Calculations on Rh on Hf's site in monoclinic HfO2 [P21/c] (charge +1, spin 1, about C1 symmetry, nucleus: Hf with 7 O at 2.02 to 2.30 Å, 3.45 Å from the atom with the most spin) with PBEsol on HSE06 geometries (remark: hardly checked against measurements for such a metal; the isotropic part lacks core polarization) yield an isotropic ¹⁷⁷Hf hyperfine coupling a of 5.30 MHz and an axial ¹⁷⁷Hf hyperfine coupling b (A∥ = a + 2b) of 0.82 MHz.

Calculations on a pair made of a F substitutional on O and a F substitutional on O in HfZrO4 [Pc] (polar orthorhombic phase, Hf and Zr in alternate (001) planes, charge -1, spin 1/2, on the O site with 1 Hf and 2 Zr at a mean 2.11 Å and the O site with 1 Hf and 2 Zr at a mean 2.11 Å, about C1 symmetry, nucleus: Hf with 7 O at 2.04 to 2.26 Å, 5.79 Å from the atom with the most spin) with DFT-HSE06 (remark: hardly checked against measurements for such a metal; this charge is never the stable one; the isotropic part lacks core polarization) yield an isotropic ¹⁷⁷Hf hyperfine coupling a of 17.9 MHz and an axial ¹⁷⁷Hf hyperfine coupling b (A∥ = a + 2b) of 0.48 MHz.